Simulation summary

Calculations on NbN (Fm-3m) (under uniaxial strain perpendicular to (111), in-plane lattice parameters fixed) with DFT (PBEsol) (remark: not checked against measurements; in r2SCAN the structure is unstable, or nearly so, even before it's strained; another distortion may set in much earlier; earlier instabilities weren't tested) yield an ideal strength under uniaxial strain (first maximum of the true stress) of 85.6 GPa and an engineering tensile strain at peak stress of 54 %.
With r2SCAN meta-GGA, we obtain for ZnO (P63mc) (wurtzite structure, in uniaxial strain normal to (10-10), lateral lattice held) (remark: not checked against measurements) an ideal strength under uniaxial strain (first maximum of the true stress) of 25.8 GPa, an engineering tensile strain at peak stress of 16.5 % and an ideal strength σ_max normalised to the longitudinal elastic modulus of 0.122.
Calculations on WC (P-6m2) (WC-type structure, in uniaxial strain normal to (11-20), lateral lattice held) with r2SCAN meta-GGA (remark: not checked against measurements) yield an ideal strength under uniaxial strain (first maximum of the true stress) of 78.3 GPa, an engineering tensile strain at peak stress of 27 % and an ideal strength σ_max normalised to the longitudinal elastic modulus of 0.106.
Calculations on InAs (F-43m) (under uniaxial strain perpendicular to (110), in-plane lattice parameters fixed) with HSE06 on r2SCAN geometries (remark: not checked against measurements) yield a uniaxial-strain theoretical strength σ_th (estimated at the strain of the r²SCAN stress peak) of 11.4 GPa.